Computed values

Crystal	Case	Functional	Remark	net growth per cycle (GPC) of Cu at 100 °C [atoms/nm²]
thermal ALD of Cu on Cu(111) from [Cu(iPr-amd)]2, then AlH3(N(CH3)3)	doses: 10 Pa for 2 s then 100 Pa for 10 s, with 5 s purges, iPr-amd: N,N'-diisopropylacetamidinate	a mean-field microkinetic model on rev-vdW-DF2 (worse than guessing on published processes)	this model missed its lab check; the precursor already loosens a ligand as it lands; the model has no sink for the precursor's carbon, so any that stays limits growth; unlimited, CVD-like growth from an endless supply of gas, off the film's composition, with solid CuAl favoured; the co-reactant alone keeps depositing its own metal	42